## Cs3KRb2S6 (Imm2, No. 44)
GGA-PBEsol results
V/N: 38.2 Å³ per atom

## V4W(10-11) (R-3m, No. 166), 10.6 Å thick film
r2SCAN+SOC results
work function: 3.76 eV

## ordered PdSe1.75S0.25 (P3m1, No. 156)
vdW-DF-C09 results
remark: doubtful: it includes the strain energy of another functional's geometry
mixing enthalpy with respect to P-3m1 PdSe2 and P-3m1 PdS2: 3.191 meV/atom

## Y2Ge3(001) (Immm, No. 71), 12.5 Å thick film
GGA-PBEsol results
work function: 2.28 eV

## Y2ScIn2 (P4/mbm, No. 127)
MACE-MPA-0 (machine-learned potential) results
frequency of the lowest Γ-point optical mode (negative values denote imaginary frequencies): 66.65 cm^-1

## Ag4SiGeS6 (P21)
GGA-PBEsol results
V/N: 20.8 Å³ per atom

## Zr2TaFe, (110) surface slab, around 9 Å in thickness
BLYP results
remark: doubtful
work function: 2.93 eV

## Pb6S5(110) (C2/m, No. 12), 5.9 Å thick film
DFT-LDA results
work function: 3.47 eV

## WPd12 (Im-3, No. 204), Zn replacing Pd, 1 out of 24
HSE results
electronic DOS in a window of about ±0.4 eV centered on the Fermi energy: 0.543 states/eV per atom

## CrZn7Ir (Imm2, No. 44)
r²SCAN results
total magnetic moment per atom: 0.38 Bohr magnetons per atom

## CoAu5In4 (Cm), (010) surface, 8.8 Å film
GGA-PBEsol results
γ_surf: 0.96 J/m2

## Al21Si2P10As9 (P1, No. 1), close dopant pair
GGA-PBEsol results
remark: doubtful
pair interaction energy E_int (negative values indicate attraction): -0.565 eV

## In2Al (C2/c, No. 15), Ge replacing Al, 1 out of 8
PET-OMat-S (machine-learned potential) results
substitution energy E_sub: 0.02 eV

## Ta2Ni3 (P4/nmm), (100) surface, 6.3 Å film
GGA-PBEsol results
theoretical energy gap: 0.00 eV

## NbCrPt6 (P4/mmm)
WC results
electronic DOS in a window of about ±0.4 eV centered on the Fermi energy: 0.796 states/eV per atom
spin polarization around the Fermi energy: 52.23 %
maximum local spin moment: 3.251 μB

## Ag2CuAlSe4 (I-4, No. 82), neutral O interstitial, relative to the pure elements, supercell of 32 atoms
r²SCAN results
formation enthalpy: -1.07 eV

## BaSrCdPBi (Cmc21, No. 36)
PBEsol+D3 results
remark: doubtful: it includes the strain energy of another functional's geometry
ΔEf: -0.85 eV atom⁻¹

## YSc2WHf3N8 (C2/m, No. 12)
r²SCAN results
density: 9.084 g/cm^3
average nearest-neighbour interatomic distance: 2.177 angstrom
lattice parameter a: 11.05 angstrom
b: 6.319 angstrom
lattice parameter c: 6.452 angstrom
∠(a, c) of the conventional cell: 124.9 °

## In5NAs4 (I-4), Pb substituting for In (next to 4 As), 1 in 20
r²SCAN results
theoretical gap between the highest occupied and lowest unoccupied levels: 0.000 eV

## Cr3Co, (001) surface slab, film thickness ~8 Å, {110}-oriented with respect to the parent cubic axes, Cu in place of the outermost Co
GGA-PBEsol results
remark: doubtful
average nearest-neighbour interatomic distance: 2.378 angstrom
thickness d from the bottommost to the topmost atom: 6.091 angstrom
distance from a substituent to the closest unsubstituted atom of the slab: 2.435 angstrom

## ordered Al0.375In0.625P (C2/m, No. 12)
HSE results
theoretical energy gap: 0.00 eV

## InGa2PAs2 (P3m1), neutral In vacancy (site 1 of 2), 36-atom cell
GGA-PBEsol results
remark: doubtful
net spin magnetization integrated over the cell: 0.311 μB
maximum local spin moment: 0.041 μB

## GaInAs2 (Pmc21), (110) surface, 10.7 Å film
r²SCAN results
electron affinity: 4.04 eV

## Ti6N5 (C2/m, No. 12), neutral N vacancy (site 2 of 3), 33-atom supercell
DFT-LDA results
electronic DOS in a window of about ±0.4 eV centered on the Fermi energy: 0.461 states/eV per atom